We ran harmonic transition-state theory on r2SCAN+rVV10//rev-vdW-DF2 on cleavage of hydrogen from surface-bound CoH(PF$_3$)$_3$, with Co(PF$_3$)$_3$ and H both staying adsorbed, on CoSi$_2$(111) terminated by silicon (remark: the same calculation in rev-vdW-DF2 missed its lab check on barriers) and found that its log10(k$_1$/s⁻¹), forward step, T = 200 °C is 9.7, its log10(k$_1$/s⁻¹), forward step, T = 300 °C is 10.2, its log10(k$_1$/s⁻¹), forward step, T = 400 °C is 10.6 and its log10(k$_{rev}$/s⁻¹) at 300 °C, per site at unit coverages is 8.4.

When Ru(c-CCHCHCHCH)* → Ru* + c-CCHCHCHCH* on Ru(10$\bar{1}$5) is calculated with harmonic transition-state theory on RPBE//rev-vdW-DF2, the log10(k$_1$/s⁻¹), forward step, T = 200 °C is 4.6, the log10(k$_1$/s⁻¹), forward step, T = 300 °C is 6.0, the log10(k$_1$/s⁻¹), forward step, T = 400 °C is 7.1 and the log10(k$_{rev}$/s⁻¹) at 300 °C, per site at unit coverages is 7.0.

We ran harmonic transition-state theory on rev-vdW-DF2 on Ta(HBr)(NH)Br$_2$* decomposition to Ta(NH)Br$_2$* and HBr* over the N-terminated (10$\bar{1}$1) facet of epsilon-TaN (remark: this method missed its lab check on barriers) and found that its log10(k$_1$/s⁻¹), forward step, T = 200 °C is 8.7, its log10(k$_1$/s⁻¹), forward step, T = 300 °C is 9.4, its log10(k$_1$/s⁻¹), forward step, T = 400 °C is 9.9 and its log10(k$_{rev}$/s⁻¹) at 300 °C, per site at unit coverages is 4.2.

We ran harmonic transition-state theory on optB88-vdW//rev-vdW-DF2 on the surface reaction CCHCHO* + O* ⟶ CCHCO* + OH* on the Co(0001) slab (remark: the same calculation in rev-vdW-DF2 missed its lab check on barriers) and found that its lg(k$_f$/s⁻¹) at 200 °C, site-normalised, unit coverages is -1.9, its lg(k$_f$/s⁻¹) at 300 °C, site-normalised, unit coverages is 0.6, its lg(k$_f$/s⁻¹) at 400 °C, site-normalised, unit coverages is 2.4 and its log10(k$_{rev}$/s⁻¹) at 300 °C, per site at unit coverages is 4.0.

We ran harmonic transition-state theory on r2SCAN+rVV10//rev-vdW-DF2 on the reaction Si2* → 2 Si* on Si-terminated tetragonal WSi2(112) (remark: the same calculation in rev-vdW-DF2 missed its lab check on barriers; the surface itself rearranges; the saddle has no imaginary mode on a rigid slab) and found that its log10(k$_1$/s⁻¹), forward step, T = 200 °C is 9.2, its log10(k$_1$/s⁻¹), forward step, T = 300 °C is 9.8 and its log10(k$_1$/s⁻¹), forward step, T = 400 °C is 10.3.

When the reaction CH3CH(CH3)NCCH3* → CH3CH(CH3)NCCH2* + H* on Ni/Si-terminated NiSi(111) is calculated with harmonic transition-state theory on r2SCAN+rVV10//rev-vdW-DF2 (remark: the same calculation in rev-vdW-DF2 missed its lab check on barriers), the log10(k$_1$/s⁻¹), forward step, T = 200 °C is 1.6, the log10(k$_1$/s⁻¹), forward step, T = 300 °C is 3.5, the log10(k$_1$/s⁻¹), forward step, T = 400 °C is 4.9 and the log10(k$_{rev}$/s⁻¹) at 300 °C, per site at unit coverages is 2.3.

We ran harmonic transition-state theory on RPBE//rev-vdW-DF2 on Mo(C$_2$H$_5$)Br$_3$* → MoBr$_3$* + C$_2$H$_5$* on Mo(110) (remark: a lower path, on which other bonds change too, may exist; no saddle was found on the path; a reactant or product has no intact minimum; further bonds break past the saddle) and found that its log10(k$_1$/s⁻¹), forward step, T = 200 °C is 7.8, its log10(k$_1$/s⁻¹), forward step, T = 300 °C is 8.9 and its log10(k$_1$/s⁻¹), forward step, T = 400 °C is 9.6.

When the reaction Al(CH3CH(CH2)CH3)3I* → Al(CH3CH(CH2)CH3)2I* + CH3CH(CH2)CH3* on Al-terminated θ-CuAl2(001) is calculated with harmonic transition-state theory on optB88-vdW//rev-vdW-DF2 (remark: the same calculation in rev-vdW-DF2 missed its lab check on barriers; only an estimate, as no saddle converged), the log10(k$_1$/s⁻¹), forward step, T = 200 °C is 9.5, the log10(k$_1$/s⁻¹), forward step, T = 300 °C is 10.1, the log10(k$_1$/s⁻¹), forward step, T = 400 °C is 10.6 and the log10(k$_{rev}$/s⁻¹) at 300 °C, per site at unit coverages is 5.7.

When the dissociation of adsorbed CHF$_2$ into adsorbed CF$_2$ and H on Ir(211) is calculated with harmonic transition-state theory on rev-vdW-DF2 (remark: this method missed its lab check on barriers; the saddle is mainly another motion than the bond's breaking), the log10(k$_1$/s⁻¹), forward step, T = 200 °C is 10.4, the log10(k$_1$/s⁻¹), forward step, T = 300 °C is 10.7, the log10(k$_1$/s⁻¹), forward step, T = 400 °C is 11.0 and the log10(k$_{rev}$/s⁻¹) at 300 °C, per site at unit coverages is 3.3.

We ran harmonic transition-state theory on r2SCAN+rVV10//rev-vdW-DF2 on the reaction Al(CH3CH(CH3)O)Cl* → Al(CH3CH(CH3)O)* + Cl* on Al-terminated γ-TiAl(110) (remark: the same calculation in rev-vdW-DF2 missed its lab check on barriers; the slab's lower magnetic state isn't used) and found that its log10(k$_1$/s⁻¹), forward step, T = 200 °C is 3.3, its log10(k$_1$/s⁻¹), forward step, T = 300 °C is 5.1, its log10(k$_1$/s⁻¹), forward step, T = 400 °C is 6.3 and its log10(k$_{rev}$/s⁻¹) at 300 °C, per site at unit coverages is 12.1.

We ran harmonic transition-state theory on RPBE//rev-vdW-DF2 on the reaction CoH(PF2)(PF3)2* → Co(PF2)(PF3)2* + H* on Al/Co-terminated CoAl(110) (remark: the program warned about an electronic state) and found that its log10(k$_1$/s⁻¹), forward step, T = 200 °C is 12.4, its log10(k$_1$/s⁻¹), forward step, T = 300 °C is 12.6, its log10(k$_1$/s⁻¹), forward step, T = 400 °C is 12.7 and its log10(k$_{rev}$/s⁻¹) at 300 °C, per site at unit coverages is 10.2.

We ran harmonic transition-state theory on r2SCAN+rVV10//rev-vdW-DF2 on the reaction (CH3)3CN* → CH3C(CH3)N* + CH3* on Si-terminated hexagonal MoSi2(10-11) (remark: the same calculation in rev-vdW-DF2 missed its lab check on barriers) and found that its log10(k$_1$/s⁻¹), forward step, T = 200 °C is -7.7, its log10(k$_1$/s⁻¹), forward step, T = 300 °C is -3.9, its log10(k$_1$/s⁻¹), forward step, T = 400 °C is -1.3 and its log10(k$_{rev}$/s⁻¹) at 300 °C, per site at unit coverages is -9.9.

When CHCHC* → CHC* + CH* on Rh(111) is calculated with harmonic transition-state theory on rev-vdW-DF2 (remark: this method missed its lab check on barriers), the log10(k$_1$/s⁻¹), forward step, T = 200 °C is 2.0, the log10(k$_1$/s⁻¹), forward step, T = 300 °C is 4.1, the log10(k$_1$/s⁻¹), forward step, T = 400 °C is 5.5 and the log10(k$_{rev}$/s⁻¹) at 300 °C, per site at unit coverages is 2.3.

When the reaction AlH3(N(CH3)3)* → AlH3* + N(CH3)3* on Al-terminated RuAl(100) precovered with 1.9 tmm per nm² (1.07 nm² cell, tmm: trimethylenemethane) is calculated with harmonic transition-state theory on optB88-vdW//rev-vdW-DF2 (remark: the same calculation in rev-vdW-DF2 missed its lab check on clean surfaces' barriers; no saddle was found on the path; may be too fast, as any rise to the separated fragments isn't counted), the log10(k$_1$/s⁻¹), forward step, T = 200 °C is 5.6, the log10(k$_1$/s⁻¹), forward step, T = 300 °C is 7.3, the log10(k$_1$/s⁻¹), forward step, T = 400 °C is 8.5 and the log10 of the reactive sticking coefficient at 300 °C, neglecting site blocking by the layer is 0.0.

When the reaction H2* + F* → HF* + H* on Al/Rh-terminated RhAl(110) is calculated with harmonic transition-state theory on r2SCAN+rVV10//rev-vdW-DF2 (remark: the same calculation in rev-vdW-DF2 missed its lab check on barriers), the lg(k$_f$/s⁻¹) at 200 °C, site-normalised, unit coverages is 4.5, the lg(k$_f$/s⁻¹) at 300 °C, site-normalised, unit coverages is 6.0, the lg(k$_f$/s⁻¹) at 400 °C, site-normalised, unit coverages is 7.0 and the log10(k$_{rev}$/s⁻¹) at 300 °C, per site at unit coverages is 12.0.

We ran harmonic transition-state theory on rev-vdW-DF2 on cleavage of hydrogen from surface-bound CH$_3$CH$_2$CH$_2$CH$_3$, with CH$_3$CH$_2$CH$_2$CH$_2$ and H both staying adsorbed, on NbSi$_2$(10$\bar{1}$2) terminated by silicon (remark: this method missed its lab check on barriers; the surface itself rearranges) and found that its log10(k$_1$/s⁻¹), forward step, T = 200 °C is 0.2, its log10(k$_1$/s⁻¹), forward step, T = 300 °C is 2.2, its log10(k$_1$/s⁻¹), forward step, T = 400 °C is 3.6, its log10(k$_{rev}$/s⁻¹) at 300 °C, per site at unit coverages is 0.0 and its log10 of the reactive sticking probability at 300 °C is -10.0.

When the reaction Al(CH3CH(CH2)CH3)2(dmap)* → Al(CH3CH(CH2)CH3)(dmap)* + CH3CH(CH2)CH3* on Al/Ni-terminated NiAl(110) (dmap: 1-dimethylamino-2-propoxide) is calculated with harmonic transition-state theory on r2SCAN+rVV10//rev-vdW-DF2 (remark: the same calculation in rev-vdW-DF2 missed its lab check on barriers), the log10(k$_1$/s⁻¹), forward step, T = 200 °C is 7.5, the log10(k$_1$/s⁻¹), forward step, T = 300 °C is 8.3, the log10(k$_1$/s⁻¹), forward step, T = 400 °C is 8.9, the log10(k$_{rev}$/s⁻¹) at 300 °C, per site at unit coverages is 5.9 and the log10 of the reactive sticking probability at 300 °C is 0.0.

When the reaction cyclo[CH(SiI)CHCHCHCH]* → (Cp)* + SiI* on Si-terminated TaSi2(10-12) is calculated with harmonic transition-state theory on rev-vdW-DF2 (remark: this method missed its lab check on barriers; only an estimate, as no saddle converged), the log10(k$_1$/s⁻¹), forward step, T = 200 °C is 7.1, the log10(k$_1$/s⁻¹), forward step, T = 300 °C is 8.4, the log10(k$_1$/s⁻¹), forward step, T = 400 °C is 9.2 and the log10(k$_{rev}$/s⁻¹) at 300 °C, per site at unit coverages is 6.7.

We ran harmonic transition-state theory on RPBE//rev-vdW-DF2 on the formation of C* and CCCCC* from open-chain C6* on the Al-terminated Al$_3$Ti(110) slab (chain-C6: a chain of bare carbon atoms) (remark: the barrier may be too low, as DFT didn't follow the whole path) and found that its log10(k$_1$/s⁻¹), forward step, T = 200 °C is -1.1, its log10(k$_1$/s⁻¹), forward step, T = 300 °C is 1.3, its log10(k$_1$/s⁻¹), forward step, T = 400 °C is 3.1 and its log10(k$_{rev}$/s⁻¹) at 300 °C, per site at unit coverages is 5.8.

We ran harmonic transition-state theory on RPBE//rev-vdW-DF2 on the dissociation step *AlH(CH$_3$)$_2$ → *AlH(CH$_3$) + *CH$_3$ on the (110) facet of IrAl terminated by both Al and Ir (remark: a bond is so stretched that an adsorbate may be little more than its pieces; it probably has a faster way to split) and found that its log10(k$_1$/s⁻¹), forward step, T = 200 °C is 6.5, its log10(k$_1$/s⁻¹), forward step, T = 300 °C is 7.4, its log10(k$_1$/s⁻¹), forward step, T = 400 °C is 8.1 and its log10(k$_{rev}$/s⁻¹) at 300 °C, per site at unit coverages is 4.4.

We ran harmonic transition-state theory on rev-vdW-DF2 on the reaction SiBr* → Br* + Si* on Si/Ti-terminated C54-TiSi2(131) (axes a < b < c) (remark: this method missed its lab check on barriers) and found that its log10(k$_1$/s⁻¹), forward step, T = 200 °C is 11.3, its log10(k$_1$/s⁻¹), forward step, T = 300 °C is 11.5, its log10(k$_1$/s⁻¹), forward step, T = 400 °C is 11.7 and its log10(k$_{rev}$/s⁻¹) at 300 °C, per site at unit coverages is -0.4.

We ran harmonic transition-state theory on r2SCAN+rVV10//rev-vdW-DF2 on the surface reaction CH$_2$NC* + O* ⟶ CHNC* + OH* on the Ni(111) slab (remark: the same calculation in rev-vdW-DF2 missed its lab check on barriers) and found that its lg(k$_f$/s⁻¹) at 200 °C, site-normalised, unit coverages is 0.4, its lg(k$_f$/s⁻¹) at 300 °C, site-normalised, unit coverages is 2.5, its lg(k$_f$/s⁻¹) at 400 °C, site-normalised, unit coverages is 3.9 and its log10(k$_{rev}$/s⁻¹) at 300 °C, per site at unit coverages is 3.3.

When CH$_2$C(CH)CCH* → CH$_2$C(C)CCH* + H* on Ru/Si-terminated RuSi(110) with the CsCl structure is calculated with harmonic transition-state theory on optB88-vdW//rev-vdW-DF2 (remark: the same calculation in rev-vdW-DF2 missed its lab check on barriers; the surface itself rearranges), the log10(k$_1$/s⁻¹), forward step, T = 200 °C is 3.1, the log10(k$_1$/s⁻¹), forward step, T = 300 °C is 4.9, the log10(k$_1$/s⁻¹), forward step, T = 400 °C is 6.2 and the log10(k$_{rev}$/s⁻¹) at 300 °C, per site at unit coverages is 9.6.

When the breakup of surface-bound TiNI into surface-bound TiI and N fragments on (100)-oriented, N/Ti-terminated TiN is calculated with harmonic transition-state theory on optB88-vdW//rev-vdW-DF2 (remark: the same calculation in rev-vdW-DF2 missed its lab check on barriers), the log10(k$_1$/s⁻¹), forward step, T = 200 °C is -21.8, the log10(k$_1$/s⁻¹), forward step, T = 300 °C is -15.8, the log10(k$_1$/s⁻¹), forward step, T = 400 °C is -11.7 and the log10(k$_{rev}$/s⁻¹) at 300 °C, per site at unit coverages is 11.0.

When the reaction C2* → 2 C* on Co/Si-terminated CoSi(100) is calculated with harmonic transition-state theory on rev-vdW-DF2 (remark: this method missed its lab check on barriers; the surface itself rearranges), the log10(k$_1$/s⁻¹), forward step, T = 200 °C is -9.6, the log10(k$_1$/s⁻¹), forward step, T = 300 °C is -5.7, the log10(k$_1$/s⁻¹), forward step, T = 400 °C is -2.9 and the log10(k$_{rev}$/s⁻¹) at 300 °C, per site at unit coverages is 4.8.

When NiI_ads → Ni_ads + I_ads on NiSi$_2$(111), Si-terminated is calculated with harmonic transition-state theory on r2SCAN+rVV10//rev-vdW-DF2 (remark: the same calculation in rev-vdW-DF2 missed its lab check on barriers), the log10(k$_1$/s⁻¹), forward step, T = 200 °C is 6.0, the log10(k$_1$/s⁻¹), forward step, T = 300 °C is 7.0, the log10(k$_1$/s⁻¹), forward step, T = 400 °C is 7.8 and the log10(k$_{rev}$/s⁻¹) at 300 °C, per site at unit coverages is 7.4.

We ran harmonic transition-state theory on RPBE//rev-vdW-DF2 on the RhH(PF$_3$)$_2$* → RhH(PF$_3$)* + PF$_3$* step on Si-terminated RhSi(011), MnP prototype, with b < a < c and found that its log10(k$_1$/s⁻¹), forward step, T = 200 °C is -1.3, its log10(k$_1$/s⁻¹), forward step, T = 300 °C is 1.2, its log10(k$_1$/s⁻¹), forward step, T = 400 °C is 3.0 and its log10(k$_{rev}$/s⁻¹) at 300 °C, per site at unit coverages is 5.2.

When NH_ads → H_ads + N_ads on Mo$_5$Si$_3$(110), Si-terminated is calculated with harmonic transition-state theory on optB88-vdW//rev-vdW-DF2 (remark: the same calculation in rev-vdW-DF2 missed its lab check on barriers), the log10(k$_1$/s⁻¹), forward step, T = 200 °C is -2.2, the log10(k$_1$/s⁻¹), forward step, T = 300 °C is 0.5, the log10(k$_1$/s⁻¹), forward step, T = 400 °C is 2.4 and the log10(k$_{rev}$/s⁻¹) at 300 °C, per site at unit coverages is 1.4.

When the reaction NH2* → NH* + H* on Pt(111) is calculated with harmonic transition-state theory on rev-vdW-DF2 (remark: this method missed its lab check on barriers), the log10(k$_1$/s⁻¹), forward step, T = 200 °C is 2.6, the log10(k$_1$/s⁻¹), forward step, T = 300 °C is 4.5, the log10(k$_1$/s⁻¹), forward step, T = 400 °C is 5.8 and the log10(k$_{rev}$/s⁻¹) at 300 °C, per site at unit coverages is 2.2.

When the surface reaction CH$_3$NCH$_2$* + O* ⟶ CH$_3$NCH* + OH* on the W(110) slab is calculated with harmonic transition-state theory on r2SCAN+rVV10//rev-vdW-DF2 (remark: the same calculation in rev-vdW-DF2 missed its lab check on barriers), the lg(k$_f$/s⁻¹) at 200 °C, site-normalised, unit coverages is -3.5, the lg(k$_f$/s⁻¹) at 300 °C, site-normalised, unit coverages is -0.6, the lg(k$_f$/s⁻¹) at 400 °C, site-normalised, unit coverages is 1.4 and the log10(k$_{rev}$/s⁻¹) at 300 °C, per site at unit coverages is 3.5.

We ran harmonic transition-state theory on optB88-vdW//rev-vdW-DF2 on the dissociation of adsorbed CH$_2$CHCH$_2$O into adsorbed CH$_2$CHCH$_2$ and O on Cu(111) (remark: the same calculation in rev-vdW-DF2 missed its lab check on barriers) and found that its log10(k$_1$/s⁻¹), forward step, T = 200 °C is 5.7, its log10(k$_1$/s⁻¹), forward step, T = 300 °C is 7.0, its log10(k$_1$/s⁻¹), forward step, T = 400 °C is 7.9 and its log10(k$_{rev}$/s⁻¹) at 300 °C, per site at unit coverages is 8.4.

When HCHO* dissociation to CH$_2$* + O* on the Al$_3$Sc(111) surface exposing both Al and Sc is calculated with harmonic transition-state theory on RPBE//rev-vdW-DF2, the log10(k$_1$/s⁻¹), forward step, T = 200 °C is 6.2, the log10(k$_1$/s⁻¹), forward step, T = 300 °C is 7.5, the log10(k$_1$/s⁻¹), forward step, T = 400 °C is 8.4, the log10(k$_{rev}$/s⁻¹) at 300 °C, per site at unit coverages is -8.8 and the log10 of the reactive sticking probability at 300 °C is 0.0.